Cd1 S2 Se4 Zn5 (space group P1), substitutional N impurity at the Se site (N_{Se}) (site 2 of 4), sublattice concentration 1/8
functional: DFT-PBEsol
cell parameter a: 3.870 Å
b-axis lattice constant: 6.802 Å
lattice parameter c: 10.33 Å
doped-site bond distance d_avg, averaged over the 4 nearest neighbours: 1.965 Å
relative change in mean atomic volume: -5.642 %

Br5 Ca4 P1 (space group C2/m), substitutional Ge impurity at the P site (Ge_{P}), sublattice concentration 1/4
functional: BEEF-vdW
total spin magnetic moment of the cell: 1 μB
highest spin moment of any atom: 0.258 μB

Al2 Ir1 Ru3 Ta2(110) slab (space group P4mm), 4.3 Å thin film
functional: DFT-r2SCAN
average distance from each atom to its closest neighbor: 2.574 Å
film thickness measured between the outermost atomic centers: 2.283 Å
minimum interatomic distance: 2.550 Å

In1 Ti4(010) slab (space group Immm), 3.9 Å thin film
functional: DFT-HSE06
electronic DOS in a window of about ±0.2 eV centered on the Fermi energy: 0.469 states/eV per atom

Sc4 Y1(110) slab (space group I4/mmm), 7.0 Å thin film
functional: DFT (LDA)
remark: doubtful: it includes the strain energy of another functional's geometry
surface energy σ: 1.18 J/m2

Al2 Cu1 Hf1 (space group P4/mmm), neutral missing Hf atom (v_{Hf}), 32-atom supercell, referenced to the pure elements
functional: DFT-HSE06
remark: doubtful: it includes the strain energy of another functional's geometry
ΔEf: 2.61 eV

Al4 Co1 Mn3 (space group P4/mmm), substitutional Ge impurity at the Al site (Ge_{Al}) (12-fold site), sublattice concentration 1/16
functional: r2SCAN+rVV10
substitution energy E_sub: 0.50 eV

As1 B4 P1 Sb2(11-20) slab (space group R3m), 3.5 Å thin film
functional: HISS
calculated band gap Eg: 2.32 eV